Calculated properties

Task: estimate the r²SCAN+D3(BJ) result for Nb2CSTe (space group P3m1).
Answer: theoretical occupied-unoccupied gap 0.000 eV

Q: What does HSE give for Ge substituting for Se in PbSe2 (space group I4/mcm) (1 in 16)?
A: The theoretical occupied-unoccupied gap is 0.000 eV.

Q: What does HSE give for a neutral Ge-on-Mg antisite in antifluorite magnesium germanide (space group Fm-3m) (24-atom cell)?
A: The theoretical occupied-unoccupied gap is 0.000 eV.

Q: What does revTPSS give for Mn substituting for Nb in Al2Nb3C (space group P4132) (1 in 12) (remark: doubtful: the moment doesn't fit the electron count, so bands are partly filled on this k-mesh)?
A: The theoretical occupied-unoccupied gap is 0.000 eV.

Task: estimate the HISS result for Ge substituting for Ga in Ga2SiS (space group I-42d) (1 in 20).
Answer: theoretical occupied-unoccupied gap 0.909 eV, net spin magnetization integrated over the cell 1 μ_B and largest local spin magnetic moment μ_spin 0.230 μ_B

Task: estimate the DD-r²SCANH result for a neutral Bi vacancy in PbBiVO5 (space group P-1) (32-atom cell).
Answer: theoretical occupied-unoccupied gap 1.744 eV, net spin magnetization integrated over the cell 1 μ_B and largest local spin magnetic moment μ_spin 0.265 μ_B

Task: estimate the r²SCAN result for Ag substituting for Pd in PdP2 (space group Pa-3) (12.5% Ag).
Answer: theoretical occupied-unoccupied gap 0.000 eV

Task: estimate the HSE03 result for Mn substituting for Li (6-fold site) in HgLi4P2 (space group R-3m) (1 in 16) (remark: doubtful: the moment doesn't fit the electron count, so bands are partly filled on this k-mesh).
Answer: theoretical occupied-unoccupied gap 0.000 eV, net spin magnetization integrated over the cell 4.25 μ_B and largest local spin magnetic moment μ_spin 4.258 μ_B